Simulation summary

compound & system & functional & remark & transition level below conduction band (0/-1) [eV] & transition level above valence band (0/-1) [eV] \\
\hline
N_O defect in amorphous InGaZnO$_4$ & O site with Ga–O = 1.83 Å and Zn–O = 1.93, 1.96 Å before defect formation & HISS & a learned potential made the glass; not checked against measurements, and a related check on crystals missed; a single hole may be bound too weakly; one site in one model & 0.83 & 2.66 \\